Computed values

When the reaction Rh(Me-amd)(CO)2* + H* → Rh(CO)2* + HMe-amd* on Al/Rh-terminated RhAl(110) (HMe-amd: N,N'-dimethylacetamidine, Me-amd: N,N'-dimethylacetamidinate) is calculated with harmonic transition-state theory on r²SCAN+rVV10//rev-vdW-DF2 (remark: the same calculation in rev-vdW-DF2 missed its lab check on barriers; the saddle is only one stage's, and another may be higher; DFT didn't follow the whole path), the log10 of the forward rate constant in site⁻¹ s⁻¹ at 200 °C and unit coverages is 0.4, the log10 of the forward rate constant in site⁻¹ s⁻¹ at 300 °C and unit coverages is 2.7, the log10 of the forward rate constant in site⁻¹ s⁻¹ at 400 °C and unit coverages is 4.4 and the log10 of the reverse reaction rate per site in s⁻¹ at unit coverages and 300 °C is 3.4. When the reaction WF6 → WF5* + F* on TiN (100), bare (in-plane cell area 1.16 nm²) is calculated with optB88-vdW//r²SCAN+rVV10 (remark: r2SCAN+rVV10 missed its lab check on barriers; the path was followed in a higher electronic state), the Ea from the adsorbed state is 0.54 eV and the transition-state energy relative to the separated reactants is -2.65 eV. When the reaction Ru(tmm)* → Ru(CH2C(CH)CH2)* + H* on Al-terminated RuAl(100) (tmm: trimethylenemethane) is calculated with rev-vdW-DF2 (remark: this method missed its lab check; the barrier may be too low, as DFT didn't follow the whole path), the barrier height from the adsorbed reactant to the transition state is 1.69 eV. When strontium- and germanium-codoped wurtzite GaN, with 25% and 25% of cation sites occupied, respectively (zero external stress, random alloy modelled by one Ga₂₄Sr₁₂Ge₁₂N₄₈ SQS, no domain walls) is calculated with HSE (remark: the same calculation in r2SCAN+rVV10 missed its lab check), the d33 piezoelectric coefficient is 4.6 pm/V, the d31 piezoelectric coefficient is -1.5 pm/V, the d15 piezoelectric coefficient is -1.7 pm/V and the effective piezoelectric coefficient d33,f of a clamped film along c is 3.54 pm/V. We ran r²SCAN on a cobalt interstitial in zinc-blende AlP [F-43m] (remark: a lower state may be missing) and found that its number of unpaired electrons (q = +2) is 3, its number of unpaired electrons (q = +1) is 2, its number of unpaired electrons (q = 0) is 1, its number of unpaired electrons (q = -1) is 0.0, its m_loc(Co), q = +2, PAW-sphere projection is 2.10 Bohr magnetons and its m_loc(Co), q = +1, PAW-sphere projection is 1.77 Bohr magnetons. We ran r²SCAN on r²SCAN+rVV10 geometries on a C atom (bonded to 2 H, N and C) of intact adsorbed BuNH2 on Mo(110)-(2×1)-O (θ = 1/2, 3-fold hollow sites) (areal coverage of 0.89 per square nanometer) and found that its C Bader charge (ground state) is 0.31 e, its Bader charge on C in the core-hole state, including the charge of the hole is -0.79 e and its increase in the adsorbate's Bader electron population with the core hole (an overestimate of the charge transfer) is 0.32. When OH adsorbed on Ir(111) precovered with 9.7 O per nm² (1.03 nm² cell) is calculated with RPBE//rev-vdW-DF2 (remark: the same calculation in rev-vdW-DF2 missed its lab check on clean surfaces; the layer rearranges into a higher form than its reference, and a lower one may exist; the search may have missed a lower arrangement of the layer), the formation energy referenced to gas-phase H₂O and H₂ is 1.14 eV and the shift in adsorption energy vs. the clean surface (positive if weaker) is 0.46 eV. When Sn-substituted W(110) (one host atom replaced in the top layer) is calculated with r²SCAN+rVV10 on rescaled rev-vdW-DF2 geometries (remark: the same calculation in rev-vdW-DF2 missed its lab check on pure metals), the energy change on replacing one tungsten atom with tin (source: solid α-tin, sink: solid tungsten) is -1.41 eV and the segregation energy E_seg with respect to the same type of site at a depth of 4.4 Å (negative if this site is favoured) is -3.17 eV. We ran r²SCAN+rVV10 on O-precovered Ru(0001) (θ_O = 0.25 ML, hcp hollows, 2×2) with F adsorbed at 23.8 atoms/nm² (1.01 nm² slab cell) (remark: a rebuilt layer, which a real surface needn't reach) and found that its ⟨q_Bader⟩ before modification, lifted surface Ru bonded to 5 added F is 0.24 e, its average Bader atomic charge after the modification, for lifted surface Ru bonded to 5 of the added F is 2.27 e, its Ru–O bond length before modification, averaged over the intact back bonds of raised surface Ru bonded to 5 added F is 1.997 Å and its average length of the intact Ru–O back bonds after surface modification (lifted surface Ru bonded to 5 added F) is 1.814 Å. When interstitial molecular O₂ in amorphous InGaZnO₄ quenched at 3 K/ps (at a site beside a void where it rests at charge 0 as a triplet O2 molecule, with O bonded to Zn at 2.25 Å, and O bonded to In at 2.52 Å, Fermi level at the conduction band minimum, against O2 gas) is calculated with HISS (remark: a learned potential made the glass; not checked against measurements, and a related check on crystals missed; without dispersion; one site in one model), the energy of formation for charge state 0 is 1.26 eV, the energy of formation for charge state -1 is -0.20 eV and the energy of formation for charge state -2 is -1.12 eV. We ran GGA-PBEsol on the band of the Ge-Cl stretch of Cl bonded to Ge (one mode per cell) at the reacting site after the step SiH3Cl(g) → SiH3* + Cl* (at neighbouring atoms of two dimers in one row (bare Ge and bare Ge)) on otherwise H-covered Si(001)-2×1 (2.4 nm² cell) (remark: not checked against measurements; the product may have lower forms) and found that its IR intensity per cell from the dynamic dipole normal to the surface is 12 km/mol. We ran HSE on a pair made of fluorine on the oxygen site and fluorine on the oxygen site in alpha-quartz O₂Si [P3₂21] (most stable geometry for each charge state) (remark: not checked against measurements) and found that its lowest eigenvalue of the elastic dipole tensor in charge state 0 (positive for lattice expansion) is -4.0 eV, its middle principal value of the elastic dipole tensor Pij at q = 0 (positive = expands the crystal) is 1.5 eV and its largest principal value of the elastic dipole tensor in charge state 0 (positive for lattice expansion) is 8.4 eV. When the gas-phase dissociation InCl2(NMe3) → InCl2 + NMe3 is calculated with PBE0-D3(BJ)//ωB97X-D3(BJ) (remark: not checked against measurements), the D_0 is 1.10 eV. When the removal of one surface atom as H2O(g) on hydroxylated m-HfO₂(-111) with singly coordinated and bridging OH at 2.3 and 2.3 per nm² respectively, after HCl adsorption of 1.5 per nm² (1.31 nm² slab cell) is calculated with r²SCAN+rVV10 (remark: not checked against measurements; an upper bound), the ΔE_removal at the most favorable site found, with any ligands drawn from the surface is 1.40 eV. When gaseous InCl(OiPr) (name: chloro(isopropoxo)indium) is calculated with ωB97M-V without VV10//ωB97X-D3(BJ) (remark: not checked against measurements), the mean static electronic polarisability is 15.1 Å^3. When gaseous GeOI⁺ (singlet, rearranged, cation of: iodooxogermanium) is calculated with ωB97X-D3(BJ), the distance between Ge and O is 1.744 Å, the distance between Ge and I is 2.720 Å and the I–Ge–O valence angle is 48 degrees. We ran r²SCAN on the Zr vacancy on Si-terminated C49 ZrSi2(021) (unreconstructed surface) (remark: not checked against measurements; its lowest form is Si vacancy plus Si on Zr's site; a lower path may exist; a lower form of the defect may exist; may not be converged with the cell's size; another, rearranged cut of this plane is lower; this ideal face wouldn't be stable in equilibrium; an unusually large prefactor, for which the harmonic approximation is untested) and found that its Vineyard hopping prefactor ν, [100] direction is 190000 THz. When the gas-phase ion-pair formation e⁻ + RhMe(CO)2 → Rh(CO)2⁺ + CH3⁻ + e⁻ is calculated with PBE0-D3(BJ)//ωB97X-D3(BJ) (remark: not checked against measurements; a ground state's spin is unsure), the thermochemical threshold at 0 K is 10.15 eV. When the gas-phase EI fragmentation of (InBr₃)2 giving [InBr₃]⁺ + InBr₃ + 2e⁻ is calculated with PBE0-D3(BJ)//ωB97X-D3(BJ) (remark: not checked against measurements), the thermochemical threshold at 0 K is 11.20 eV. When the band of the rock of CH3 bonded to N (the 2nd highest in wavenumber of 4 such; one mode per cell) at the reacting site after the step SiMe3(NMe2) → SiMe3* + NMe2* on bare AlN(10-10) (0.9 nm² cell) is calculated with GGA-PBEsol (remark: the product may have lower forms), the harmonic vibrational frequency is 1101 cm⁻¹. We ran one-shot HSE06 on r²SCAN+rVV10 orbitals and geometries on an unsupported 6-cation-layer ZrO₂ (010) slab cleaved from the antipolar Pbca phase (both surfaces with 2 × (2 F in place of one O) per 51 Å² cell each, indexed to a 10.1 Å × 5.3 Å × 5.1 Å cell) (remark: not checked against measurements; the k-mesh can miss a band edge) and found that its average ionization potential of the two surfaces is 8.99 eV, its depth of the conduction band minimum below the vacuum level, averaged over both faces is 3.48 eV and its calculated band gap (counting any surface states) is 5.51 eV. We ran ωB97X-D3(BJ) on the transition state of the gas-phase protolysis MoO2Cl2 + (CH3)3CNH2 → MoO2((CH3)3CNH)Cl + HCl (singlet path) and found that its d(Mo–Cl) of the breaking bond is 3.16 Å, its order of the breaking molybdenum-chlorine bond from Mayer analysis is 0.26, its d(H–N) of the breaking bond is 1.42 Å, its order of the breaking hydrogen-nitrogen bond from Mayer analysis is 0.24, its r_Mo–N (forming bond) is 2.01 Å and its Mayer's bond order for the nascent molybdenum-nitrogen bond is 0.79. We ran scalar-relativistic ωB97M-V on an isolated pair of neutral K and Os atoms (lowest electronic state found, relative to the separate atoms) (remark: not checked against measurements; lacks spin-orbit coupling, which matters here) and found that its E_int at R = 1 Å is 141.6 eV, its E_int at R = 1.1 Å is 89.88 eV, its E_int at R = 1.2 Å is 57.98 eV, its E_int at R = 1.3 Å is 37.68 eV, its E_int at R = 1.4 Å is 24.38 eV and its E_int at R = 1.5 Å is 15.42 eV. We ran CCSD(T)//ωB97X-D3(BJ) on gaseous P(NMe2)2 (name: bis(dimethylamido)phosphorus) (remark: not checked against measurements) and found that its vertical IE is 6.01 eV, its adiabatic ionization potential is 5.42 eV, its adiabatic electron affinity (AEA) is 0.64 eV and its VDE (anion) is 1.07 eV. When a shorted capacitor of polar (Pca21) Hf0.5Zr0.5O2 (001) between Si-ended CoSi2(001) electrodes (16 cation planes thick, ordered alloy, fluorite-type CoSi2 strained to fit the film, abrupt single-domain model, polarization counted from cubic fluorite, planes counted from the interface that the polarization points away from) is calculated with r²SCAN+rVV10 (remark: not checked against measurements; the electrode is strained by up to 5.1%), the out-of-plane polar offset Δz(cation–anion) at cation plane 8 is 0.29 Å, the out-of-plane polar offset Δz(cation–anion) at cation plane 9 is 0.29 Å, the out-of-plane polar offset Δz(cation–anion) at cation plane 10 is 0.29 Å, the out-of-plane polar offset Δz(cation–anion) at cation plane 11 is 0.29 Å, the out-of-plane polar offset Δz(cation–anion) at cation plane 12 is 0.29 Å and the out-of-plane polar offset Δz(cation–anion) at cation plane 13 is 0.29 Å. We ran ωB97M-V//ωB97X-D3(BJ) on gaseous MoCpCl2⁻ (anion of: dichloro(cyclopentadienyl)molybdenum) and found that its GS spin multiplicity is 3. We ran ωB97X-D3(BJ) on the gas-phase reaction HfI4 + Si(OH)(CH3)(OSiH3)2 → Hf(OSi(CH3)(OSiH3)2)I3 + HI (second reactant: a molecular model of a silanol beside a methyl; surface modeled: a low-k organosilicate) and found that its reacting Hf-I bond length in reactant 1 is 2.64 Å, its MBO of the reacting Hf–I bond in reactant 1 is 1.26, its Hf Hirshfeld charge (first reactant) is 0.39 e, its reacting H-O bond distance in reactant 2 is 0.96 Å and its Mayer bond order (MBO) of the reactive H–O bond in the second reactant is 0.93. When the reaction HBr* → Br* + H* on Si-terminated C49-TiSi2(021) (axes a < c < b) is calculated with rev-vdW-DF2, the Br-H bond length in the transition state (breaking bond) is 1.61 Å, the TS imaginary mode frequency with a frozen slab (absolute value) is 107 cm⁻¹, the total net Bader charge of the adsorbed species in the TS geometry is -0.20 e and the ZPE correction to the forward barrier is -0.05 eV. We ran ωB97X-D3(BJ) on gaseous IrO2Br2⁻ (singlet, anion of: dibromodioxoiridium) and found that its iridium–oxygen distance (centre to ligand) is 1.688 Å, its iridium–bromine distance (centre to ligand) is 2.512 Å, its bond angle ∠(Br–Ir–Br) is 180 degrees, its Br–Ir–O valence angle is 90 degrees and its bond angle ∠(O–Ir–O) is 180 degrees. When cerium on the magnesium site in rock-salt MgO (q = +2, without phonon-carrier scattering) is calculated with r²SCAN + T-matrix and Boltzmann transport (remark: this method missed its lab check on dopants that give free carriers; the defect's scattering is probably a little low), the kL (300 K, defect conc. 1e17 cm⁻³) is 53.7 W m⁻¹ K⁻¹, the phonon heat conductivity for 1 × 10¹⁸ defects per cubic centimetre at room temperature is 53.3 W m⁻¹ K⁻¹, the lattice thermal conductivity at room temperature for a defect concentration of 1 × 10¹⁹ cm⁻³ is 49.7 W m⁻¹ K⁻¹, the phononic thermal conductivity at room temperature with 1 × 10²⁰ defects per cubic centimeter is 34.4 W m⁻¹ K⁻¹ and the κL at room temperature with 1 × 10²¹ defects/cm³ is 13.4 W m⁻¹ K⁻¹. When the surface reaction CH₂CNCH₂_ads → CH₂NCCH_ads + H_ads on NiSi(111), Ni/Si termination is calculated with RPBE//rev-vdW-DF2 (remark: not checked against measurements; the surface itself rearranges), the reaction energy with each species adsorbed separately is -0.05 eV. When the gas-phase reaction Hf(CF3)(OMe)3 → Hf(OMe)3 + CF3 is calculated with a collision-limit estimate on ωB97M(2)//PBE0-D3(BJ) (remark: not checked against measurements), the upper-limit estimate of log10(k∞ / s⁻¹) at T = 200 °C is -16.1, the upper-limit estimate of log10(k∞ / s⁻¹) at T = 300 °C is -9.7 and the upper-limit estimate of log10(k∞ / s⁻¹) at T = 400 °C is -5.1.